Calculated properties

DFT (r2SCAN) run on low-temperature Ru2Ge3, small hole polaron (remark: no self-trapped carrier was found) finished: EST = 0.00 eV
DFT (r2SCAN) run on Hf2ON2 (space group P1), self-trapped hole finished: EST = 0.23 eV, level energy relative to the VBM (E − E_VBM) = 0.71 eV, structural distortion energy ΔE_dist = 0.48 eV